DFT results

- SnSiO4 (space group P63): WC (remark: doubtful: it includes the strain energy of another functional's geometry) alloy formation enthalpy from the P6322 parent compounds SiO2 and SnO2 11.24 meV per atom